[PBEsol] KNaMg2As2 (P4mm): a = 4.455 angstrom, c = 7.462 angstrom, density = 2.921 g/cm³, average nearest-neighbor distance = 2.886 angstrom, minimum first-shell distance around Mg = 2.697 angstrom, distance from magnesium to the furthest atom in its first coordination sphere = 2.699 angstrom
[PBEsol] Pt3PdSi4 (Pm), -2% biaxial strain in the (010) plane: a = 5.463 angstrom, cell length b = 3.658 angstrom, c = 5.839 angstrom, density = 11.44 g/cm³, average nearest-neighbor distance = 2.411 angstrom, minimum first-shell distance around Pd = 2.409 angstrom
[r²SCAN] ordered Si1.5Ge0.5C (Cm): a = 12.10 angstrom, cell length b = 3.294 angstrom, c = 8.296 angstrom, density = 3.784 g/cm³, average nearest-neighbor distance = 1.976 angstrom, conventional-cell β = 106.1 deg
[PBE] BaNi2As2 (C2/m), -1% biaxial strain in the (001) plane: a = 12.33 angstrom, cell length b = 4.128 angstrom, c = 4.210 angstrom, density = 6.634 g/cm³, average nearest-neighbor distance = 2.568 angstrom, minimum first-shell distance around Ba = 3.422 angstrom